Simulation summary

| crystal | case | theory | remark | result |
|---|---|---|---|---|
| hydrogen-passivated Ge(100)-2×1 surface with a single H on every dimer atom | Si atom (in C4H12NSi; bonded to 2 H and N, and to Ge of the surface) of the adsorbed product of the step Ge-H* + SiH2(NEt2)2 → Ge-SiH2(NEt2)* + HNEt2, adsorbate coverage of 0.78 per nm² | HSE06 ΔSCF on r2SCAN+rVV10 geometries | its lab check passed, but had no case like this; the product may have lower forms | binding energy Eb of the silicon 2p3/2 level with respect to the vacuum level of the surface without adsorbates (calibrated to one measured line) 104.95 eV |
| Li segregated at the Σ3 (111)[1-10] symmetric tilt grain boundary in fcc Cu | one impurity atom per 0.66 nm² | DFT (r2SCAN) | not checked against measurements | free surface segregation energy E_seg (bulk Cu substitutional reference, most stable site on either fracture surface, exothermic negative) -0.80 eV |